Calculated properties

Within r²SCAN+rVV10, the reaction O-H* + O-B(OiPr)2* → (O)2B(OiPr)* + iPrOH (later ligand exchange; following O-H* + B(OiPr)3 → O-B(OiPr)2* + iPrOH; the grafted B is bonded to one O of the surface) on a-SiO<sub>2</sub> surface with an areal OH density of 4.1 × 10¹⁴ cm⁻² (calculated in a cell of 1.45 square nanometers) (remark: one patch of a glass that a learned potential made; charges from the smooth valence density) is found to have a Bader charge of the reacting B atom at the transition state of 2.41 e.